Task: estimate the transition-state theory on ωB97M-V//r2SCAN+rVV10 result for the reaction [C6H5FN]* + HfCl4 → Cl* + [C6H5FN]HfCl3 at a full inhibitor layer of FC6H4NH2 (bound by FC6H4NH2 + OH* → C6H5NF* + H2O; 3.3 per nm²) on a-HfO2 with a surface OH coverage of 6.7 per nm² (1.19 nm² supercell, gas pressure 10 Pa) (remark: not checked against measurements; from a constrained structure, not a true saddle; in the adsorbed product the ligand only bridges to the surface; one patch of a glass that a learned potential made; the constraint may raise the top; with estimated vibrations).
Answer: log10 of the net turnover frequency in s⁻¹ at 150 °C, neglecting competing reactions 1.5, log10 of the net turnover frequency in s⁻¹ at 250 °C, neglecting competing reactions 1.0 and log10 of the net turnover frequency in s⁻¹ at 350 °C, neglecting competing reactions 0.7

Task: estimate the transition-state theory on r2SCAN+rVV10 result for the reaction Hf(MeCp)2Me2 → C14H19Hf* + H* (by C-H scission; Hf(MeCp)2Me2 = dimethylbis(methylcyclopentadienyl)hafnium) on amorphous MoO3 with an OH density of 4.1 nm⁻², as a model of native Mo oxide (1.46 nm² supercell, gas pressure 10 Pa) (remark: this method missed its lab check on sticking probabilities; a higher saddle may lie on the way; an unconfirmed saddle; an upper limit; one patch of a glass that a learned potential made; other bonds change too; with estimated vibrations).
Answer: log10 of the net turnover frequency in s⁻¹ at 150 °C, neglecting competing reactions -12.1, log10 of the net turnover frequency in s⁻¹ at 250 °C, neglecting competing reactions -10.1, log10 of the net turnover frequency in s⁻¹ at 350 °C, neglecting competing reactions -8.8 and log10 of the net turnover frequency in s⁻¹ at 450 °C, neglecting competing reactions -8.2